Simulation summary

compound & space group & system & method & remark & result \\
\hline
L12 Ni3Fe & Pm-3m & (111) surface, 6.0 Å film & PBEsol & doubtful & spin polarisation in the vicinity of the Fermi level -54.21 % \\
NbReSi & P-62m & (10-10) surface, 17.7 Å film & r2SCAN & - & density of states within about 0.2 eV of the Fermi energy 0.494 states/eV per atom \\
LuSc2TaO7 & C222_1 & - & WC & doubtful & hole conductivity effective mass (directional harmonic mean) 1.681 m0 \\
Pt3Au & Pm-3m & (111) surface, 6.9 Å film & PBE & - & mean distance to the closest neighbouring atom 2.805 Å; separation of the film's two opposite outermost atomic planes 5.065 Å; shortest interatomic contact 2.795 Å \\